Simulation summary

Formula & System & Method & Remark & Result \\
\hline
bare (100) face of TiN & reaction Hf(MeCp)2Me2 → C14H19Hf* + H* (by C-H scission, on the surface's metal atoms; Hf(MeCp)2Me2 = dimethylbis(methylcyclopentadienyl)hafnium), 1.78 nm² surface unit cell, gas-phase pressure of 10 Pa & transition-state theory on optB88-vdW//r2SCAN+rVV10 & r2SCAN+rVV10 missed its lab check on sticking probabilities; assumes that the H is carried off; other bonds change too & log10 of the net rate per site in s⁻¹, ignoring competing reactions (150 °C) -4.7; log10 of the net rate per site in s⁻¹, ignoring competing reactions (250 °C) -4.1; log10 of the net rate per site in s⁻¹, ignoring competing reactions (350 °C) -3.8; log10 of the net rate per site in s⁻¹, ignoring competing reactions (450 °C) -3.5 \\
a-HfO$_2$ with a surface OH coverage of 6.7 per nm² & H2O adsorbed on a full inhibitor layer of ethanethiol (bound by EtSH + OH* → C2H5S* + H2O; 3.3 per nm²), 1.19 nm² surface unit cell, gas-phase pressure of 10 Pa & transition-state theory on r2SCAN+rVV10 & this method missed its lab check on layers' densities and losses; one patch of a glass that a learned potential made; the reference surface relaxed to a lower form & log10 of the equilibrium fractional coverage by the intact molecule, ignoring reactions (250 °C) -5.3 \\
bare Cu(111) & tricarbonyl(1,3-cyclohexadiene)ruthenium adsorbed on a full inhibitor layer of acetylacetone (enol) (bound by Hacac → C5H7O2* + ½ H2; 2.7 per nm²), less one molecule per cell,, 1.48 nm² cell, gas at 10 Pa & transition-state theory on rev-vdW-DF2//r2SCAN+rVV10 & not checked against measurements; the inhibitors move aside, over an unknown barrier; with estimated vibrations & log10 of the equilibrium fractional coverage by the intact molecule, ignoring reactions (250 °C) -5.6 \\
a-SiO$_2$ with a surface OH coverage of 4.1 per nm² & reaction CCTBA → Co2(CO)5(C6H10)* + CO (CCTBA = dicobalt hexacarbonyl tert-butylacetylene) at a full inhibitor layer of (dimethylamino)trimethylsilane (bound by SiMe3(NMe2) + H* → SiC3H9* + C2H7N; 2.8 per nm²), less one molecule per cell,, 1.45 nm² surface unit cell, gas-phase pressure of 10 Pa & transition-state theory on rev-vdW-DF2//r2SCAN+rVV10 & not checked against measurements; from a constrained structure, not a true saddle; one patch of a glass that a learned potential made; the slab has a lower form; with estimated vibrations & Arrhenius activation energy of the reaction from the adsorbed state (250 °C) 1.54 eV; log10 of the rate constant of the reaction from the adsorbed state in s⁻¹ (250 °C) -0.3; log10 of the reverse rate constant in s⁻¹ (250 °C) 11.7; log10 of the reaction probability per collision (250 °C) -12.7 \\
W(110) + (2×1)-O(3-fold hollow) at θ = 1/2 & MoO2Cl2 adsorbed on a full inhibitor layer of (dimethylamino)trimethylsilane (bound by SiMe3(NMe2) → SiC3H9* + C2H6N*; 1.2 per nm²), less one molecule per cell,, cell footprint 1.70 nm² & transition-state theory on r2SCAN+rVV10 & not checked against measurements; with estimated vibrations & Arrhenius activation energy of molecular desorption (400 °C) 2.31 eV; log10 of the prefactor of molecular desorption in s⁻¹ (400 °C) 18.3; log10 of the rate constant of molecular desorption in s⁻¹ (250 °C) -4.0; log10 of the rate constant of molecular desorption in s⁻¹ (400 °C) 1.0; log10 of the rate constant of molecular desorption in s⁻¹ (550 °C) 4.1 \\
hydroxylated hexagonal La$_2$O$_3$(0001) slab with a surface OH concentration of 10.0 nm⁻² & reaction MoCl5 → MoCl4* + Cl*, 1.20 nm² surface unit cell, gas-phase pressure of 10 Pa & transition-state theory on HSE06-D3(BJ)//r2SCAN+rVV10 & r2SCAN+rVV10 missed its lab check on sticking probabilities; a higher saddle may lie on the way; a lower path may exist; includes a rearrangement of the surface; other bonds change too; the product can fall back, so it assumes a further step that takes 1 s; the slab has a lower form; the surface has many forms, and lower ones may exist & log10 of the net rate per site in s⁻¹, ignoring competing reactions (150 °C) 1.8; log10 of the net rate per site in s⁻¹, ignoring competing reactions (250 °C) 1.6; log10 of the net rate per site in s⁻¹, ignoring competing reactions (350 °C) 1.5; log10 of the net rate per site in s⁻¹, ignoring competing reactions (450 °C) 1.5 \\
amorphous MoO3 with 4.1 OH per nm² (a model of molybdenum's native oxide), carrying the product of Ru(chd)(CO)3 → Ru(chd)(CO)2* + CO & reaction Ru(chd)(CO)2* + H2 → RuH(chd)(CO)2* + H* (with that H on an atom that held the fragment), 1.46 nm² cell & rev-vdW-DF2//r2SCAN+rVV10 & not checked against measurements; a spin crossing wasn't calculated; one patch of a glass that a learned potential made; the precursor's own reaction is doubtful & activation barrier (from the adsorbed state) 0.93 eV; transition-state energy (relative to the separated reactants) 0.89 eV \\
clean ruthenium (0001) surface & reaction [C6H5O]* + Hf(NMe2)4 → NMe2* + [C6H5O]Hf(NMe2)3* (Hf(NMe2)4 = tetrakis(dimethylamido)hafnium) at a full inhibitor layer of phenol (bound by phenol → C6H5O* + ½ H2; 2.5 per nm²), less one molecule per cell,, 1.57 nm² surface unit cell, gas-phase pressure of 10 Pa & transition-state theory on optB88-vdW//r2SCAN+rVV10 & not checked against measurements; an unconfirmed saddle; with estimated vibrations & log10 of the rate constant of the reaction from the adsorbed state in s⁻¹ (250 °C) 0.2 \\